Simulation summary

Q: What does SevenNet-l3i5 (machine-learned potential) give for Al2 In1 N3 (space group Cc) (ε_biax = -2.25% in the (001) plane, all other strains zero)?
A: The strain energy per atom is 16.39 meV per atom and the average in-plane stress (σxx + σyy)/2 (tensile > 0) is -10.03 GPa.

Task: estimate the HSE06@PBE result for 4H-silicon carbide (space group P6_3mc) (pressurized to 2.5 GPa).
Answer: computed minimum direct band gap 4.422 eV
Experiment gives SiC (3C, F-43m) at ambient pressure a smallest direct gap of 6.0 eV (298 K).

Q: What does GGA-PBE give for O8 Ru1 V3 (space group Cmmm) (remark: doubtful)?
A: The lattice constant a is 6.527 Å, the b-axis lattice constant is 6.575 Å, the c-axis lattice parameter is 5.643 Å, the theoretical density is 5.237 g cm⁻³, the nearest-neighbor distance averaged over all atoms is 1.922 Å and the minimum distance from O to its nearest neighbors is 1.914 Å.

Q: What does PBE+U give for Co1 F7 Tl2 V1 (space group Imma)?
A: The lattice constant a is 7.814 Å, the b-axis lattice constant is 10.86 Å and the c-axis lattice parameter is 8.473 Å.

Task: estimate the GGA-PBE result for N2 V1 W1 (space group Pmm2) (ε_biax = +2.4% in the (001) plane, all other strains zero).
Answer: density of states N(E) averaged over approximately EF ± 0.2 eV 0.531 states/eV per atom, strain energy per atom 28.64 meV per atom and average in-plane stress (σxx + σyy)/2 (tensile > 0) 19.49 GPa

Q: What does GGA-PBE give for rhombohedral antimony (under biaxial strain of +2.4% in the (0001) plane) (remark: doubtful)?
A: The density of states N(E) averaged over approximately EF ± 0.2 eV is 0.062 states/eV per atom.

Task: estimate the GGA-PBEsol result for Cd4 Pb1 Te5 (space group C2/m).
Answer: enthalpy of formation -0.29 eV per atom

Task: estimate the GGA-PBEsol result for La2MoO6 (space group P-31m).
Answer: theoretical density 6.015 g cm⁻³, nearest-neighbor distance averaged over all atoms 2.039 Å, lattice constant a 5.754 Å, c-axis lattice parameter 4.524 Å and average nearest-neighbor distance at the 6-coordinate La site 2.403 Å